First-principles data

Crystal, Space group, Functional, Result
TlGeBrF₂, P2₁/m, HSE06, computed least direct gap 3.95 eV; computed band gap with spin-orbit coupling 3.71 eV; computed least direct gap with spin-orbit coupling 3.84 eV
Tl6Si2O7, P-3, r2SCAN, volume 21.7 Å³/atom
Ru₅Pt, P6̄2m, r2SCAN, unscreened plasma energy of free electrons 5.18 eV; least unscreened plasma energy over polarisations 4.36 eV; lowest plasmon 10.01 eV; plasmonic quality −ε1/ε2 at 633 nm 0.25; sunlight absorbed by an opaque piece 26 %; daylight through a 10 nm film 7 %
Rb₂TlCo₂F₇, Imm2, r²SCAN+U, field gradient Vzz (Co) 9.28 ×10²¹ V/m²; field gradient's asymmetry (Co) 0.18; quadrupole coupling size (Co) 94.2 MHz; highest NQR line (Co) 20.1 MHz
Rb₂MnCl₄F₂, I4/mmm, r²SCAN+U+rVV10, net magnetic moment 0.00 μB/atom
C₁₆H₁₄NPS₂, Pc, r²SCAN+rVV10, mean electron effective mass 14.00 m_e
C₆H₃N₃O₂S, P2₁/c, r²SCAN+rVV10, mean electron effective mass 7.60 m_e
Y₃Cu₂Sn₄, C2/m, r2SCAN, mean Bader charge (Y) 1.58 e; mean Bader charge (Cu) -0.43 e; mean Bader charge (Sn) -0.97 e